Computed values

r2SCAN meta-GGA gives Mn2RuPtP2 [Pmn21] (remark: doubtful: it includes the strain energy of another functional's geometry) a formation energy per atom of -0.58 eV per atom.